Within revPBE, Ru3Ga4 in No. 12 is found to have a D(E) averaged from about 0.2 eV below to about 0.2 eV above EF of 0.748 states/eV per atom.
TiSi (titanium monosilicide) in No. 65 (+1.6% uniaxial strain along [001], other dimensions held) was studied in DFT (LDA), where its D(E) averaged from about 0.2 eV below to about 0.2 eV above EF equals 0.548 states/eV per atom, its strain energy equals 2.972 meV atom⁻¹ and its uniaxial stress σ (positive in tension) equals 4.233 GPa.
MgHg2Zn2O5 in No. 12 was studied in DFT-PBEsol, where its D(E) averaged from about 0.2 eV below to about 0.2 eV above EF equals 0.113 states/eV per atom.
Within revPBE+D3(BJ), rhombohedral Bi in R-3m (+4.5% shear strain between [1-100] and [0001]) (remark: doubtful: the k-mesh, or the interpolation on it, may be too coarse) is found to have a D(E) averaged from about 0.2 eV below to about 0.2 eV above EF of 0.073 states/eV per atom.
Ag3Au in Pm-3m (on the lattice of Ag3In) was studied in DFT-PBE, where its D(E) averaged from about 0.2 eV below to about 0.2 eV above EF equals 0.296 states/eV per atom.
Zr3Ta3Ga4 in No. 38 was studied in DFT-PBE, where its D(E) averaged from about 0.2 eV below to about 0.2 eV above EF equals 0.706 states/eV per atom.
SrZn5 in P6/mmm was studied in WC, where its D(E) averaged from about 0.2 eV below to about 0.2 eV above EF equals 0.355 states/eV per atom.
TiNbCN in R3m (+1.12% shear strain between [1-100] and [0001]) was studied in DFT-PBEsol, where its D(E) averaged from about 0.2 eV below to about 0.2 eV above EF equals 0.352 states/eV per atom.